According to r2SCAN+D3(BJ), C12H4F4Cl2Se2 (P-1) (-1.5% uniaxial strain along [010], other dimensions held) has a computed energy band gap of 1.85 eV.
According to MACE-MPA-0 (machine-learned potential), SnSb2O6 (No. 15) (-1.6% biaxial strain in the (001) plane) has a strain-induced change in total energy of 3.836 meV per atom and an average in-plane stress (σxx + σyy)/2 (tensile > 0) of -2.869 GPa.
At the HSE06+D3(BJ) level, C2N2O3 (No. 62) (remark: without LO-TO splitting) shows an ω_max(Γ) of 2348 cm⁻¹.
At the GGA-PBEsol level, ordered Cd0.5Zn0.5S (No. 156) (+2% biaxial strain in the (0001) plane, other dimensions held) shows an avg. NN distance rNN of 2.410 Å, a minimum first-shell distance around S of 2.336 Å and a longest S bond length in the first coordination shell of 2.543 Å.